Simulation summary

[r2SCAN] MgGa2V3O8 [C2/m], (100) surface, ending in Ga over V2O4, from the bulk band edges: VBM depth below vacuum = 4.07 eV
[r2SCAN+U] FeKCs2F6 [Fm-3m], (100) facet, terminated by half a layer of Cs over F, from the bulk band edges: VBM depth below vacuum = 5.78 eV
[r2SCAN+rVV10] C2H6CdO6 [P21/c], (001) facet, terminated by HO over half a layer of H, H and CO, from the bulk band edges: VBM depth below vacuum = 7.22 eV
[r2SCAN] Ca10Al6Ge9 [R-3m], (11-20) surface, ending in Ca over Ge, from the bulk band edges: VBM depth below vacuum = 3.47 eV
[HSE06] CaF2 [Fm-3m], (110) surface, ending in CaF2 over CaF2, from the bulk band edges: VBM depth below vacuum = 8.67 eV [observed: CaF2 (Fm-3m): ionisation energy = 11.96 eV (printed as work function, Fermi energy plus half the gap)]
[r2SCAN] Aurivillius-phase Ta2Bi2SrO9 [Cmc21], (110) facet, terminated by BiO over O, from the bulk band edges: VBM depth below vacuum = 6.82 eV
[r2SCAN+rVV10] Sn4MnTe5 [I4], (110) facet, terminated by Sn over Te, from the bulk band edges: VBM depth below vacuum = 4.22 eV
[HSE06] CuLa2O4 [Cmce], (110) facet, terminated by Cu over La, from the bulk band edges: VBM depth below vacuum = 5.16 eV
[r2SCAN+U] Sr3NiPtO6 [R-3c], (01-12) surface, ending in O over Sr, from the bulk band edges: VBM depth below vacuum = 4.90 eV
[r2SCAN] BiGdO4 [C2/c], (010) facet, terminated by 2 O over Gd, from the bulk band edges: VBM depth below vacuum = 7.77 eV
[r2SCAN] ZrDy2S5 [Pnma], (100) facet, terminated by half a layer of Zr2S2 over 2 S, from the bulk band edges (remark: 4f levels left out): VBM depth below vacuum = 5.54 eV
[HSE06] BaMgC2O6 [R-3m], (01-12) facet, terminated by O over C, 2 O and BaMg, from the bulk band edges: VBM depth below vacuum = 8.58 eV
[r2SCAN] Ga4ZnAs4S [R3m], (11-20) facet, terminated by Ga4ZnAs4S over Ga4ZnAs4S, from the bulk band edges: VBM depth below vacuum = 5.08 eV
[HSE06] La2MgO4 [I4/mmm], (103) surface, ending in half a plane of O over O and La, from the bulk band edges: VBM depth below vacuum = 6.37 eV
[HSE06] C5H6O6U [P21/c], (010) surface, ending in H over H, H, HC (out of H3C), O, O (out of CO), half a plane of C, half a plane of C, half a plane of C, C (out of CO), 2 H (out of H3C), 2 O and O, from the bulk band edges: VBM depth below vacuum = 8.04 eV
[r2SCAN] AgBa2TeO6 [I4/m], (001) facet, terminated by half a layer of Ba over O, from the bulk band edges: VBM depth below vacuum = 3.59 eV
[r2SCAN] Sr3GaN3 [P63/m], (10-11) surface, ending in Sr over N, from the bulk band edges: VBM depth below vacuum = 2.39 eV
[r2SCAN+rVV10] Cu2MgSiTe4 [I-42m], (101) surface, ending in half a plane of Mg over Te, from the bulk band edges: VBM depth below vacuum = 5.06 eV
[HSE06] SrO2 [I4/mmm], (110) facet, terminated by SrO2 over SrO2, from the bulk band edges: VBM depth below vacuum = 4.49 eV
[r2SCAN] SiO2 [C2/m], (001) surface, ending in half a plane of O over 2 Si, from the bulk band edges: VBM depth below vacuum = 9.68 eV [observed: SiO2 (amorphous): ionisation energy = 9.4 eV]
[HSE06] CdHg2S3 [Cc], (010) facet, terminated by HgCdS2 over HgCdS2, from the bulk band edges: VBM depth below vacuum = 6.34 eV
[r2SCAN] SnLi2S3 [C2/c], (13-3) facet, terminated by SnLi2S3 over SnLi2S3, from the bulk band edges: VBM depth below vacuum = 6.08 eV
[HSE06] Cd3ZnO4 [Pmn21], (110) surface, ending in ZnO over CdO, from the bulk band edges: VBM depth below vacuum = 6.76 eV
[HSE06] Nb2ZnBa3O9 [P-3m1], (01-12) facet, terminated by half a layer of O over BaNbO, from the bulk band edges: VBM depth below vacuum = 6.49 eV